Computed values

When a (010)-oriented surface of Sn2Se3 [Pnma] (thickness t = 6.0 Å) is calculated with r²SCAN (remark: doubtful: the cells may differ in a second way, such as a distortion that only some of them made, so their differences needn't come from the stated change), the IP is 5.9 eV.

We ran r²SCAN on the (010) surface of Cd3Se2Te [Imm2] (19.8 Å film) and found that its IP is 5.6 eV.

When a (001)-oriented surface of Si [C2/m] (12.5-Å-thick slab passivated with hydrogen) is calculated with LDA, the IP is 4.5 eV.

We ran HSEsol on the (100) surface of CsRbSb2S4 [C2] (11.8 Å film) and found that its IP is 5.1 eV.

We ran r2SCAN+rVV10 on a (100)-oriented surface of SrBe2N2 [I4/mcm] (thickness t = 11.2 Å) and found that its IP is 4.9 eV.

When a (001)-oriented surface of Ra2PdO3 [Immm] (thickness t = 13.5 Å) is calculated with r²SCAN, the IP is 2.1 eV.

When the (11-20) surface of BaGaGeH [P3m1] (10.8 Å film) is calculated with MGGAC, the IP is 3.9 eV.

We ran r²SCAN on a (010)-oriented surface of ordered In0.8Ga0.2As0.6Sb0.4 [Cm] (thickness t = 6.6 Å) and found that its IP is 5.0 eV.

When the (100) surface of Rb2HOBr [P21/m] (13.1 Å film) is calculated with HISS, the IP is 6.0 eV.

When a 2D slab of Cu2SnCl6 is calculated with HSE06, the IP is 7.0 eV.

We ran HISS+SOC on a (11-20)-oriented surface of LiNbO2 [R3m] (thickness t = 10.1 Å) and found that its IP is 3.5 eV.

When a (001)-oriented surface of Ca2NbN3 [C2/c] (thickness t = 10.5 Å) is calculated with LDA, the IP is 3.4 eV.